At the DFT-PBEsol level, Li2CaPbCl6 (space group R3, #146) (uniaxial strain ∥ [0001]: +3%, transverse dimensions constant) shows a calculated smallest direct gap of 4.164 eV.
At the hybrid DFT (HSE06) level, ScSF (space group P4/nmm, #129) shows a calculated smallest direct gap of 1.641 eV, a shear modulus (Hill average) of 61.68 GPa, a Young's modulus (Hill average) of 159.4 GPa, an elastic constant C11 of 201.4 GPa, an elastic constant C12 of 101.4 GPa and an elastic constant C13 of 81.65 GPa.
At the DFT-PBEsol level, BaBi2Sc2S7 (space group R32, #155) shows a calculated smallest direct gap of 2.438 eV.
According to HSE06+D3(BJ), WMoS2Te2 (space group R3m, #160) has a calculated smallest direct gap of 1.725 eV.